{"compound": "CsRbCu4V2S8", "space_group": "Pm", "method": "LDA", "remark": "doubtful: it includes the strain energy of another functional's geometry", "ΔH_mix relative to RbCu2VS4 (Ama2) and CsCu2VS4 (Ama2) [meV/atom]": 1.122}